Calculated properties

CrFe2GaN [C2/m, monoclinic]
functional: DFT-r2SCAN
net moment: 0.0 μB per atom

Hf6CrSi2 [P-62m]
functional: DFT-r2SCAN
net moment: 0.0 μB per atom

Li4Np3PaTe8 [R-3m, rhombohedral]
functional: r2SCAN+rVV10
net moment: 0.9 μB per atom

CrSeS [P63mc]
functional: r2SCAN+rVV10
net moment: 0.0 μB per atom

Fe6ScSi6 [P6/mmm, hexagonal]
functional: DFT-r2SCAN
net moment: 0.0 μB per atom

Tl3Fe2Br8 [P1]
functional: r2SCAN+U+rVV10
net moment: 0.0 μB per atom

Fe3Ga2Mn4 [P-1, triclinic]
functional: DFT-r2SCAN
net moment: 0.0 μB per atom

Nb5PbSe8 [C2/m, monoclinic]
functional: DFT-r2SCAN
net moment: 0.0 μB per atom

CH10Cl3MnNO2 [P21/c, monoclinic]
functional: r2SCAN+U+rVV10
net moment: 0.0 μB per atom

Cs3VOF5 [I4mm]
functional: r2SCAN+U
net moment: 0.1 μB per atom

F6PuTi [P-1, triclinic]
functional: r2SCAN+U
net moment: 0.8 μB per atom

Ba3CrNp2O9 [P-3m1, trigonal]
functional: DFT-r2SCAN
net moment: 0.1 μB per atom

CsF6MgZn [Imma, orthorhombic]
functional: DFT-r2SCAN
net moment: 0.1 μB per atom

Fe2RhPd5 [Pbam]
functional: DFT-r2SCAN
net moment: 1.2 μB per atom

Mn3O6Pa [P1, triclinic]
functional: r2SCAN+U
net moment: 0.0 μB per atom

SrBiFeO4 [P21/m]
functional: r2SCAN+U
net moment: 0.0 μB per atom